Ca2SnTe3 [Immm, no. 71], -2% axial strain in the [010] direction by DFT (r2SCAN) -> ε(0) 58.5
PdF4 [Fdd2, no. 43], (001)-plane biaxial strain: +2.4% by r2SCAN+D3(BJ)-ATM (remark: doubtful) -> ε(0) 5.1
SrCaMgAsP [Cmc2_1, no. 36] by DFT-PBEsol (remark: doubtful) -> ε(0) 17.5
BeZnCd4Se6 [Cm, no. 8] by DFT-PBEsol (remark: doubtful) -> ε(0) 10.5
scheelite-type BaWO4 [I41/a], at 3 GPa by DFT (r2SCAN) -> ε(0) 8.5 [observed: BaWO4 (I41/a) at ambient pressure: static permittivity 8 (ceramic, microwave frequency)]
GaAlBN3 [Imm2, no. 44] by DFT-PBEsol -> ε(0) 11.9
InGaZnO4 [R3m], +0.75% uniaxial strain along [1-100] by DFT (r2SCAN) -> ε(0) 10.6
SrCaNBr [P6_3mc, no. 186] by r2SCAN+D4 -> ε(0) 12.9
YLuGe2O7 [C2, no. 5] by DFT-PBEsol (remark: doubtful: the cells may differ in a second way, such as a distortion that only some of them made, so their differences needn't come from the stated change) -> ε(0) 11.3
LuH2S2Cl [P2_1/m, no. 11] by DFT-PBEsol -> ε(0) 8.1
ordered Mg0.75Zn0.25Se [Cm, no. 8] by DFT-PBEsol -> ε(0) 8.1
CsPN2 [Fd-3m, no. 227] by DFT-PBEsol -> ε(0) 14.2
SrSbAsO6 [P312] by DFT-PBEsol -> ε(0) 9.8
Sc2GaAl2N5 [I-4m2, no. 119] by DFT (r2SCAN) -> ε(0) 10.6
Cd2Mg2SSe3 [Amm2, no. 38] by DFT (r2SCAN) -> ε(0) 8.0
NaLi2YP2 [P-3m1, no. 164] by DFT-PBEsol (remark: doubtful) -> ε(0) 27.6
Ba5SeS3Te [Cm, no. 8] by DFT (r2SCAN) -> ε(0) 14.4
MgZn3S2Se2 [R3m, no. 160], +1% axial strain in the [0001] direction by DFT-PBEsol -> ε(0) 9.1
Ag2CdI4 [I-42m, no. 121] by DFT-PBEsol -> ε(0) 6.9
HP-Bi2O3 [P31c, no. 159], (0001)-plane biaxial strain: +0.8% by DFT-PBEsol -> ε(0) 46.4 [observed: unstrained Bi2O3 (P21/c): static permittivity 18.2 (298 K, at 2 MHz)]
BGa2As2Sb [P3m1, no. 156] by DFT-PBEsol (remark: doubtful) -> ε(0) 14.5
LiZrPtGa [F-43m, no. 216] by DFT-PBEsol -> ε(0) 25.0
Ca3MoO6 [R-3, no. 148] by DFT-PBEsol -> ε(0) 16.5
Na2CsNbO4 [I-42m, no. 121], (001)-plane biaxial strain: -3% by DFT-PBEsol -> ε(0) 6.4